Calculated properties

r²SCAN predicts that LaMnRuP$_2$ (I$\bar{4}$m2) has a bulk modulus of 114 GPa.
HSE predicts that NaLi3CoTeO6 (C2) has a sizes of the largest moments within atomic spheres (Co) of 2.62 μB.
r²SCAN gives NbIrB$_3$ (Cmcm) (remark: metallic, and in good metals electrons carry most of the heat) a bulk over shear modulus of 1.91, a longitudinal sound speed of 6.99 km/s, a transverse sound speed of 3.88 km/s, a mean sound speed of 4.32 km/s, a Debye temperature of 606 K and a minimum lattice thermal conductivity of 1.8 W/(m K).
r²SCAN predicts that Zr$_6$CoRh (I4/mmm) has a unscreened plasma energy of free electrons of 3.64 eV, a least unscreened plasma energy over polarisations of 3.16 eV, a lowest plasmon of 17.00 eV, a plasmonic quality −ε1/ε2 at 633 nm of 0.24, a sunlight absorbed by an opaque piece of 37 % and a daylight through a 10 nm film of 21 %.
r²SCAN predicts that Hf$_2$Fe$_5$SiB$_2$ (P4/mbm) has an electrons per atom (filled shells, Hf 5d) of 3.1, a band centre from the Fermi level (filled shells, Hf 5d) of -2.88 eV, an electrons per atom (filled shells, Fe 3d) of 6.9, a band centre from the Fermi level (filled shells, Fe 3d) of -2.03 eV, an electrons per atom (filled shells, Si 3p) of 3.0 and a band centre from the Fermi level (filled shells, Si 3p) of -4.08 eV.
r2SCAN shifted to the HSE06 gap gives CaMnOSe (Pca2$_1$) a refractive index at 589 nm (along a) of 2.24, a refractive index at 589 nm (along b) of 2.30 and a refractive index at 589 nm (along c) of 2.23.
r2SCAN+rVV10 predicts that BaAg$_2$SnSb$_2$ (P$\bar{3}$m1) has a volume of 28 Å³/atom.
r2SCAN+U gives Rb$_2$PuCl$_6$ (Cmc2$_1$) a band centre from the valence band top (filled shells, Cl 3p) of -1.48 eV.
r2SCAN+rVV10 gives K$_3$Cu$_3$Nb$_2$Se$_8$ (C2/c) an energy above hull of 0.0 meV/atom, a cohesive energy of 4.11 eV/atom and a density of 4.36 g/cm³.
r²SCAN gives Sr$_2$Au$_5$Ga$_4$ (Fmmm) a states at the Fermi level per eV per atom of its element (Sr 4d) of 0.51, a states at the Fermi level per eV per atom of its element (Au 5d) of 0.086, a states at the Fermi level per eV per atom of its element (Ga 4s) of 0.068 and a states at the Fermi level per eV per atom of its element (Ga 4p) of 0.45.
r²SCAN gives Sr3RhAmO6 (R-3c) an electrons per atom (filled shells, O 2p) of 5.1 and a band centre from the valence band top (filled shells, O 2p) of -3.81 eV.
r²SCAN gives Ag$_5$Cl$_2$F$_3$ (C2/m) an energy above hull of 4 meV/atom, a cohesive energy of 2.91 eV/atom and a density of 6.44 g/cm³.
r²SCAN predicts that Mn$_5$Ga$_3$Ge$_2$ (Cmcm) has a mean Bader basin volume (Mn) of 12.5 Å³, a mean Bader basin volume (Ga) of 17.3 Å³ and a mean Bader basin volume (Ge) of 19.2 Å³.
r2SCAN+U+rVV10 gives CoPO$_3$F·3H$_2$O (P$\bar{1}$) an elastic constant (C11) of 84.9 GPa, an elastic constant (C12) of 30.9 GPa, an elastic constant (C13) of 32.3 GPa, an elastic constant (C22) of 78.7 GPa, an elastic constant (C23) of 26.8 GPa and an elastic constant (C33) of 81.8 GPa.
r2SCAN+rVV10 predicts that CrCl$_2$F$_4$ (C2/m) has a spin polarisation of current of 5 %.
r²SCAN gives Cs3KOs2O8 (P-3m1) an electron mass (in the ab plane) of 7.2 m_e and an electron mass (along c) of 4.4 m_e.